ωB97X-D3(BJ) gives an intermediate formed when BBr$_{3}$ undergoes gas-phase ligand exchange with Al(CH$_{3}$)$_{2}$Cl to yield BBr$_{2}$Cl and Al(CH$_{3}$)$_{2}$Br (singlet, with both the old and the new bonds) a B-Br distance (bond that the reaction breaks) of 2.11 Å, a B-Br Mayer bond order (bond that the reaction breaks) of 0.83, a Al-Cl distance (bond that the reaction breaks) of 2.33 Å, a Al-Cl Mayer bond order (bond that the reaction breaks) of 0.58, a B-Cl distance (bond that the reaction forms) of 1.93 Å and a B-Cl Mayer bond order (bond that the reaction forms) of 0.85. ωB97X-V predicts that the transition state of the gas-phase ligand exchange WHBr4 + BH3 → WH2Br3 + BH2Br (doublet path, step 2 of 2) has a B-Br distance (bond that the reaction forms) of 2.01 Å and a B-Br Mayer bond order (bond that the reaction forms) of 0.96.